Pt8Zr (I4/mmm); GFN1-xTB (tight binding); mean atomic volume: 18 Å³ per atom